{"compound": "Cs4MgBi2", "space_group": "R-3m", "method": "r2SCAN meta-GGA", "volume per atom [Å^3/atom]": 59.6}